Simulation summary

HfTiGe (hafnium titanium germanide) (I4/mmm, no. 139), (0 0 1)-oriented surface, 7.4 Å film
functional: WC
remark: doubtful: it includes the strain energy of another functional's geometry
E$_{surf}$: 2.03 J m⁻²

Sr2Pd2Zn3 (C2/m), (110) surface, 11.4 Å film
functional: HSEsol
remark: doubtful: it includes the strain energy of another functional's geometry
E$_{surf}$: 1.06 J m⁻²

MgPb$_3$SnS$_5$ (magnesium lead tin sulfide) (R3m, no. 160), (11-20)-oriented surface, 6.1 Å film
functional: PET-MAD-S 1.6 (machine-learned potential)
E$_{surf}$: 0.54 J m⁻²

Zr$_4$TiIn$_5$ intermetallic (P4/mmm, no. 123), (1 1 0)-oriented surface, 8.7 Å film
functional: DFT-HSE06
remark: doubtful: it includes the strain energy of another functional's geometry
E$_{surf}$: 1.41 J m⁻²

ScIn3GaN5 (R3m), (11-20) surface, 5.2 Å film
functional: DFT-PBEsol
E$_{surf}$: 1.52 J m⁻²

TaIrZn$_2$ intermetallic (F-43m, no. 216), (1 1 0)-oriented surface, 8.7 Å film
functional: rVV10
remark: doubtful: it includes the strain energy of another functional's geometry
E$_{surf}$: 1.82 J m⁻²

YNbSi (yttrium niobium silicide) (I4/mmm, no. 139), (0 0 1)-oriented surface, 15.5 Å film
functional: vdW-DF-C09
remark: doubtful: it includes the strain energy of another functional's geometry
E$_{surf}$: 1.20 J m⁻²

stannite Cu2HgSiTe4 (I-42m), (100) surface, 6.1 Å film
functional: DFT-r2SCAN
remark: doubtful: it includes the strain energy of another functional's geometry
E$_{surf}$: 0.47 J m⁻²

Fe$_2$Co intermetallic (P-3m1, no. 164), (10-10)-oriented surface, 10.3 Å film
functional: DFT-HSE06
remark: doubtful: it includes the strain energy of another functional's geometry
E$_{surf}$: 2.64 J m⁻²

K3Cl2I (P-3m1), (11-20) surface, 11.4 Å film
functional: DFT-PBEsol
E$_{surf}$: 0.22 J m⁻²

HfCoSi (P4/nmm), (100) surface, 5.5 Å film
functional: DFT (LDA)
remark: doubtful: it includes the strain energy of another functional's geometry
E$_{surf}$: 2.99 J m⁻²

Sr$_5$CaO$_6$ (strontium calcium oxide) (C2/m, no. 12), (0 1 0)-oriented surface, 5.4 Å film
functional: DFT (LDA)
remark: doubtful: it includes the strain energy of another functional's geometry
E$_{surf}$: 1.49 J m⁻²

RbAuC$_2$ (rubidium gold carbide) (P4/mmm, no. 123), (1 1 0)-oriented surface, 12.6 Å film
functional: PET-OMat-S (machine-learned potential)
E$_{surf}$: 0.09 J m⁻²

V$_4$W$_3$Cr intermetallic (P4/mmm, no. 123), (1 1 0)-oriented surface, 10.7 Å film
functional: HISS
remark: doubtful: it includes the strain energy of another functional's geometry
E$_{surf}$: 3.40 J m⁻²

Pd$_7$InSb$_2$ (palladium indium antimonide) (I4/mmm, no. 139), (1 0 0)-oriented surface, 8.0 Å film
functional: DFT-r2SCAN
E$_{surf}$: 1.15 J m⁻²

Zr6N2O (Pnnm), (001) surface, 14.6 Å film
functional: DFT-PBEsol
E$_{surf}$: 2.33 J m⁻²

Pt$_3$Cu$_2$ intermetallic (P-3m1, no. 164), (10-10)-oriented surface, 4.7 Å film
functional: DFT-PBEsol
E$_{surf}$: 2.26 J m⁻²

Hf$_4$MnRh$_3$ intermetallic (P4/mmm, no. 123), (1 1 0)-oriented surface, 4.5 Å film
functional: HISS
remark: doubtful: it includes the strain energy of another functional's geometry
E$_{surf}$: 1.52 J m⁻²

double perovskite La$_2$CoPtO$_6$, (0 1 0)-oriented surface, 11.6 Å film
functional: optB88-vdW
remark: doubtful: it includes the strain energy of another functional's geometry
E$_{surf}$: 1.33 J m⁻²

BiMnSe3 (P21/m), (010) surface, 12.7 Å film
functional: DFT-r2SCAN
remark: doubtful: it includes the strain energy of another functional's geometry
E$_{surf}$: 0.29 J m⁻²

BeCu$_2$I$_4$ (beryllium copper iodide) (I-42m, no. 121), (1 0 1)-oriented surface, 21.0 Å film
functional: DFT-r2SCAN
E$_{surf}$: 0.12 J m⁻²

Cr$_2$Mn intermetallic (P-3m1, no. 164), (11-20)-oriented surface, 9.8 Å film
functional: DFT-r2SCAN
E$_{surf}$: 3.45 J m⁻²

Fr$_5$Br$_4$I (Immm, no. 71), (1 0 0)-oriented surface, 10.5 Å film
functional: r²SCAN+D3(BJ)
E$_{surf}$: 0.21 J m⁻²

AuCu$_5$Sn$_6$ intermetallic (P-31m, no. 162), (11-20)-oriented surface, 3.6 Å film
functional: DFT-r2SCAN
E$_{surf}$: 0.67 J m⁻²